Simulation summary

- CuGa3P2Te2 (P-4m2): DFT-PBEsol wavenumber of the lowest-lying optical phonon at the Brillouin zone centre (negative if imaginary) 45.75 cm^-1, lattice thermal conductivity at 300 K, averaged over x, y and z 11.61 W m⁻¹ K⁻¹, lattice thermal conductivity perpendicular to the c axis at 300 K 13.75 W m⁻¹ K⁻¹, κL along the c axis at 300 K 7.329 W m⁻¹ K⁻¹, average lattice thermal conductivity of the isotopically pure crystal at 300 K 12.02 W m⁻¹ K⁻¹
- BTe (Fmm2): r2SCAN+D3(BJ) wavenumber of the lowest-lying optical phonon at the Brillouin zone centre (negative if imaginary) 86.51 cm^-1
- CsNaY2Se4 (P-6m2): PET-OMAD-S (machine-learned potential) wavenumber of the lowest-lying optical phonon at the Brillouin zone centre (negative if imaginary) 31.90 cm^-1, lattice thermal conductivity at 300 K, averaged over x, y and z 2.049 W m⁻¹ K⁻¹, lattice thermal conductivity perpendicular to the c axis at 300 K 2.819 W m⁻¹ K⁻¹, κL along the c axis at 300 K 0.507 W m⁻¹ K⁻¹, average lattice thermal conductivity of the isotopically pure crystal at 300 K 2.061 W m⁻¹ K⁻¹
- Al5N6Sc (P-4m2), +0.8% biaxial strain in the (110) plane: DFT (r2SCAN) wavenumber of the lowest-lying optical phonon at the Brillouin zone centre (negative if imaginary) 124.5 cm^-1, lattice thermal conductivity at 300 K, averaged over x, y and z 107.2 W m⁻¹ K⁻¹, lattice thermal conductivity perpendicular to the c axis at 300 K 136.5 W m⁻¹ K⁻¹, κL along the c axis at 300 K 48.62 W m⁻¹ K⁻¹, average lattice thermal conductivity of the isotopically pure crystal at 300 K 107.3 W m⁻¹ K⁻¹
- CaSbSn2 (P4/mmm), -4.5% biaxial strain in the (001) plane: DFT (r2SCAN) wavenumber of the lowest-lying optical phonon at the Brillouin zone centre (negative if imaginary) 40.82 cm^-1
- CuMg (P4/mmm), on the lattice of MgNi: HSEsol wavenumber of the lowest-lying optical phonon at the Brillouin zone centre (negative if imaginary) 286.6 cm^-1
- MgZn2Ga2O6 (R3m): DFT (r2SCAN) wavenumber of the lowest-lying optical phonon at the Brillouin zone centre (negative if imaginary) 59.14 cm^-1, mean high-frequency relative permittivity 3.784, n∞ (orientational average) 1.945, birefringence (ne − no) -0.020
- ordered Cs0.25K0.25Rb0.5MgBi (I4mm): DFT (LDA) wavenumber of the lowest-lying optical phonon at the Brillouin zone centre (negative if imaginary) 49.52 cm^-1
- AgAs2In3S2 (P-4m2), at 3 GPa: DFT (LDA) wavenumber of the lowest-lying optical phonon at the Brillouin zone centre (negative if imaginary) 22.63 cm^-1
- Ag2AlCu (I4/mmm), on the lattice of CuAg2In: DFT (r2SCAN) wavenumber of the lowest-lying optical phonon at the Brillouin zone centre (negative if imaginary) 47.91 cm^-1
- Pt5Ru (Cmmm): DFT-PBEsol wavenumber of the lowest-lying optical phonon at the Brillouin zone centre (negative if imaginary) 102.0 cm^-1
- ordered Al0.75In0.25P0.25As0.25Sb0.5 (Amm2), on the lattice of Al3GaPAsSb2: PBEsol+D3(BJ)-ATM wavenumber of the lowest-lying optical phonon at the Brillouin zone centre (negative if imaginary) 36.08 cm^-1
- BiBrS (P3m1): rev-vdW-DF2 wavenumber of the lowest-lying optical phonon at the Brillouin zone centre (negative if imaginary) 74.53 cm^-1, lattice thermal conductivity at 300 K, averaged over x, y and z 3.103 W m⁻¹ K⁻¹, lattice thermal conductivity perpendicular to the c axis at 300 K 4.143 W m⁻¹ K⁻¹, κL along the c axis at 300 K 1.024 W m⁻¹ K⁻¹, average lattice thermal conductivity of the isotopically pure crystal at 300 K 3.114 W m⁻¹ K⁻¹
- Cl2HgSb2Se2 (C2/m), +2.4% biaxial strain in the (001) plane: DFT (r2SCAN) wavenumber of the lowest-lying optical phonon at the Brillouin zone centre (negative if imaginary) -53.51 cm^-1
- AlBCu2Se4 (I-4), -3% uniaxial strain along [001]: DFT-PBEsol wavenumber of the lowest-lying optical phonon at the Brillouin zone centre (negative if imaginary) 61.28 cm^-1
- Ag2HgS4Si (I-42m): PET-OMat-S (machine-learned potential) wavenumber of the lowest-lying optical phonon at the Brillouin zone centre (negative if imaginary) 30.96 cm^-1, lattice thermal conductivity at 300 K, averaged over x, y and z 0.571 W m⁻¹ K⁻¹, lattice thermal conductivity perpendicular to the c axis at 300 K 0.602 W m⁻¹ K⁻¹, κL along the c axis at 300 K 0.510 W m⁻¹ K⁻¹, average lattice thermal conductivity of the isotopically pure crystal at 300 K 0.572 W m⁻¹ K⁻¹
- Heusler Co2FeSn (Fm-3m): PET-OMat-S (machine-learned potential) wavenumber of the lowest-lying optical phonon at the Brillouin zone centre (negative if imaginary) 173.4 cm^-1
- Mo3Nb4Ti2 (P-3m1): MACE-MPA-0 (machine-learned potential) wavenumber of the lowest-lying optical phonon at the Brillouin zone centre (negative if imaginary) 109.4 cm^-1
- Mg2InAl3O8 (R-3m): DFT-PBEsol wavenumber of the lowest-lying optical phonon at the Brillouin zone centre (negative if imaginary) 143.7 cm^-1, mean high-frequency relative permittivity 3.388, lattice thermal conductivity at 300 K, averaged over x, y and z 21.04 W m⁻¹ K⁻¹, lattice thermal conductivity perpendicular to the c axis at 300 K 18.27 W m⁻¹ K⁻¹, κL along the c axis at 300 K 26.58 W m⁻¹ K⁻¹, average lattice thermal conductivity of the isotopically pure crystal at 300 K 21.21 W m⁻¹ K⁻¹
- LaOsSi3 (I4mm), -3% biaxial strain in the (001) plane, other dimensions held: DFT (r2SCAN) wavenumber of the lowest-lying optical phonon at the Brillouin zone centre (negative if imaginary) 131.8 cm^-1
- PbSiSn (P-3m1): DFT (r2SCAN) wavenumber of the lowest-lying optical phonon at the Brillouin zone centre (negative if imaginary) 23.38 cm^-1
- AgFeNi2 (R-3m): DFT (r2SCAN) wavenumber of the lowest-lying optical phonon at the Brillouin zone centre (negative if imaginary) 66.39 cm^-1
- AsCu4 (I4/m), -1.2% uniaxial strain along [110]: DFT (r2SCAN) wavenumber of the lowest-lying optical phonon at the Brillouin zone centre (negative if imaginary) 107.9 cm^-1
- RbNaNb2O6 (Pm): MACE-MPA-0 (machine-learned potential) wavenumber of the lowest-lying optical phonon at the Brillouin zone centre (negative if imaginary) 73.41 cm^-1
- ordered InTe0.25Se0.5S0.25 (Cm), -4.5% biaxial strain in the (100) plane: HSE06+D3(BJ) wavenumber of the lowest-lying optical phonon at the Brillouin zone centre (negative if imaginary) 40.19 cm^-1
- LaNiRuSi2 (I-4m2), on the lattice of LaNiRuGe2: MACE-MPA-0 (machine-learned potential) wavenumber of the lowest-lying optical phonon at the Brillouin zone centre (negative if imaginary) 96.73 cm^-1
- In5RuY (P4/mmm): DFT-PBEsol wavenumber of the lowest-lying optical phonon at the Brillouin zone centre (negative if imaginary) 71.40 cm^-1, ρph(300 K) in the ab plane 16.50 μΩ cm, phonon resistivity ρph parallel to c at T = 300 K 19.31 μΩ cm, dimensionless electron–phonon coupling λel-ph 0.282, mean free path le of conduction electrons at 300 K 10.07 nm
- ordered Mg0.5Hg0.5S (R-3m), +1% biaxial strain in the (0001) plane: r2SCAN+D3(BJ) wavenumber of the lowest-lying optical phonon at the Brillouin zone centre (negative if imaginary) 83.35 cm^-1, mean high-frequency relative permittivity 5.358, n∞ (orientational average) 2.315, birefringence (ne − no) 0.815
- Cu2Hg2MgSr (P-3m1): HSE12s wavenumber of the lowest-lying optical phonon at the Brillouin zone centre (negative if imaginary) 47.36 cm^-1
- AgBaBiSr (F-43m), at 4 GPa: BLYP wavenumber of the lowest-lying optical phonon at the Brillouin zone centre (negative if imaginary) 65.08 cm^-1
- ordered Ni2Sn0.5Si0.5O4 (F-43m): rigid-ion Morse (force field) wavenumber of the lowest-lying optical phonon at the Brillouin zone centre (negative if imaginary) 130.2 cm^-1
- CuScCl4 (I-4): DFT-PBEsol wavenumber of the lowest-lying optical phonon at the Brillouin zone centre (negative if imaginary) 55.52 cm^-1, mean high-frequency relative permittivity 3.677, n∞ (orientational average) 1.918, birefringence (ne − no) 0.119